Computed values

wurtzite AlN (P63mc) / DFT-LDA / calculated band gap: 4.61 eV [experiment: band gap = 6.28 eV]